| Crystal | Symmetry | Case | Functional | Remark | Result | experimental value |
|---|---|---|---|---|---|---|
| HgGeSb₂ | R3̄m, no. 166 | - | PBEsol | - | lowest optical phonon frequency at Γ (imaginary shown as negative) 81.77 1/cm | - |
| Ga2Al3P3As2 | R3m | - | r2SCAN | - | lowest optical phonon frequency at Γ (imaginary shown as negative) 53.72 1/cm; average high-frequency dielectric constant 8.616; long-wavelength refractive index n∞ averaged over polarisation directions 2.935 | - |
| NiAs-type baria | P6₃/mmc, no. 194 | - | PET-OMat-S (machine-learned potential) | - | lowest optical phonon frequency at Γ (imaginary shown as negative) 78.00 1/cm | - |
| HfPdCuSn2 | I-4m2 | - | PBEsol | - | lowest optical phonon frequency at Γ (imaginary shown as negative) 56.02 1/cm | - |
| In₃GaSe₂S₂ | R3m, no. 160 | pressure: 4.5 GPa | rVV10 | - | lowest optical phonon frequency at Γ (imaginary shown as negative) 33.98 1/cm | - |
| Cs₂AuCdI | P4/nmm, no. 129 | pressure: 8 GPa | PBEsol | - | lowest optical phonon frequency at Γ (imaginary shown as negative) 23.18 1/cm | - |
| Nb₃MoRu₂ | Cmmm, no. 65 | (001) biaxial strain, ε∥ = +1.5%, ε⊥ = 0 | PET-MAD-S 1.6 (machine-learned potential) | - | lowest optical phonon frequency at Γ (imaginary shown as negative) 107.5 1/cm | - |
| SnB2O3Cl2 | P31m | - | rVV10 | - | lowest optical phonon frequency at Γ (imaginary shown as negative) 50.23 1/cm | - |
| YCoAl5 | P4/mmm | +3% uniaxial strain along [100], other dimensions held | MACE-MPA-0 (machine-learned potential) | - | lowest optical phonon frequency at Γ (imaginary shown as negative) 133.7 1/cm | - |
| Zn₂HfO₄ | Imma, no. 74 | - | PBEsol | - | lowest optical phonon frequency at Γ (imaginary shown as negative) 42.05 1/cm; average high-frequency dielectric constant 4.588; long-wavelength refractive index n∞ averaged over polarisation directions 2.142 | - |
| Sr2SnI6 | C2/m | +3% biaxial strain in the (001) plane, other dimensions held | PET-OMat-S+D3(BJ) (machine-learned potential) | - | lowest optical phonon frequency at Γ (imaginary shown as negative) 18.53 1/cm | - |
| LaNbS₄ | P2/c, no. 13 | - | r2SCAN | - | lowest optical phonon frequency at Γ (imaginary shown as negative) 70.05 1/cm; average high-frequency dielectric constant 8.958; long-wavelength refractive index n∞ averaged over polarisation directions 2.993 | - |
| W3MoS5Se3 | P3m1 | -0.8% uniaxial strain along [11-20] | HSE06+D3(BJ) | - | lowest optical phonon frequency at Γ (imaginary shown as negative) 22.75 1/cm | - |
| LiInSSe | I212121 | - | SevenNet-0 (machine-learned potential) | - | lowest optical phonon frequency at Γ (imaginary shown as negative) 73.66 1/cm | - |
| Ca₂Rh₂Hg | Immm, no. 71 | lattice fixed to that of Ca₂Rh₂Zn | PBEsol | - | lowest optical phonon frequency at Γ (imaginary shown as negative) 64.92 1/cm | - |
| Ta2NbC2Si | I4mm | - | HSE06 | - | lowest optical phonon frequency at Γ (imaginary shown as negative) 93.73 1/cm | - |
| hafnium(IV) silicate (HfSiO₄) | P6₃mc, no. 186 | - | PBEsol | - | lowest optical phonon frequency at Γ (imaginary shown as negative) 17.45 1/cm | - |
| GaBr₂I | C2/m, no. 12 | pressure: 2 GPa | HSE06+D3 | - | lowest optical phonon frequency at Γ (imaginary shown as negative) 17.03 1/cm | - |
| Nb₂Pd | I4/mcm, no. 140 | (001) biaxial strain, ε∥ = -2.4%, ε⊥ = 0 | PBEsol | - | lowest optical phonon frequency at Γ (imaginary shown as negative) 89.51 1/cm | - |
| NiBi2 | C2/m | at 0.5 GPa | PBEsol | - | lowest optical phonon frequency at Γ (imaginary shown as negative) 58.73 1/cm | - |
| CaC2-type yttrium dicarbide | - | ε_biax = +2% in the (001) plane | PBEsol | - | lowest optical phonon frequency at Γ (imaginary shown as negative) 305.2 1/cm | - |
| Ta₂Te | P4/nmm, no. 129 | - | r2SCAN+D3(BJ) | - | lowest optical phonon frequency at Γ (imaginary shown as negative) 25.26 1/cm | - |
| Sc₃TiN₄ | Cmmm, no. 65 | - | PBEsol | - | lowest optical phonon frequency at Γ (imaginary shown as negative) 200.4 1/cm; dimensionless electron–phonon coupling λel-ph 0.294; electron mean free path λ (300 K) 12.83 nm | - |
| 3R beta-CuCNS | R3m | - | PBEsol | - | lowest optical phonon frequency at Γ (imaginary shown as negative) 128.9 1/cm; average high-frequency dielectric constant 5.052; long-wavelength refractive index n∞ averaged over polarisation directions 2.248; refractive index difference ne − no 0.579 | - |
| ilmenite-type MgGeO3 | R-3 | -3% biaxial strain in the (10-10) plane | rigid-ion Morse (force field) | - | lowest optical phonon frequency at Γ (imaginary shown as negative) 210.2 1/cm | - |
| Hf3TaN | Pm-3m | - | vdW-DF | - | lowest optical phonon frequency at Γ (imaginary shown as negative) 106.8 1/cm | - |
| GaAlAs₂ | P3m1, no. 156 | ε_biax = +1.5% in the (0001) plane | r2SCAN | - | lowest optical phonon frequency at Γ (imaginary shown as negative) 69.33 1/cm; lattice thermal conductivity (κxx + κyy + κzz)/3 at 300 K 40.58 W/(m·K); κL perpendicular to c at 300 K 43.83 W/(m·K); orientation-averaged phonon thermal conductivity at 300 K for isotopically pure material 41.44 W/(m·K) | unstrained Al0.5Ga0.5As (alloy, F-43m): thermal conductivity = 11 W/(m K) (alloy) |
| CsO2F2 | C2/m | on the lattice of RbO2F2 | AM05 | doubtful: it relaxed to a cell whose proportions differ from the given one's by over 8% | lowest optical phonon frequency at Γ (imaginary shown as negative) -76.34 1/cm | - |
| lithium metahafnate (Li₂HfO₃) | Cmmm, no. 65 | - | HSE06 | - | lowest optical phonon frequency at Γ (imaginary shown as negative) 219.2 1/cm | - |
| A15 V₃Au | Pm3̄n, no. 223 | ε_biax = +1.6% in the (110) plane | PBEsol | - | lowest optical phonon frequency at Γ (imaginary shown as negative) 75.69 1/cm | - |
| ScGa2N3 | Imm2 | - | PBEsol | - | lowest optical phonon frequency at Γ (imaginary shown as negative) 161.8 1/cm; average high-frequency dielectric constant 6.388; long-wavelength refractive index n∞ averaged over polarisation directions 2.527 | - |
| Ge2SiN4 | Imma | -0.75% biaxial strain in the (001) plane | r2SCAN | - | lowest optical phonon frequency at Γ (imaginary shown as negative) 180.9 1/cm; lattice thermal conductivity (κxx + κyy + κzz)/3 at 300 K 61.68 W/(m·K); orientation-averaged phonon thermal conductivity at 300 K for isotopically pure material 66.30 W/(m·K) | - |